Calculated properties

Q: What does rev-vdW-DF2 give for tungsten-site molybdenum in TaWSe4 (P-6m2) (substituted fraction x = 1/4)?
A: The density of states within about 0.4 eV of the Fermi level is 0.391 states/eV per atom.

Task: estimate the PBEsol result for Be substituting for Cu in B2 PdCu (Pm-3m) (1 in 16).
Answer: density of states within about 0.4 eV of the Fermi level 0.880 states/eV per atom